DFT results

Compound; Symmetry; Method; Remark; ΔE_f [eV/atom]
lithium gallium telluride (LiGaTe₂); R3m; r2SCAN; doubtful: it includes the strain energy of another functional's geometry; -0.64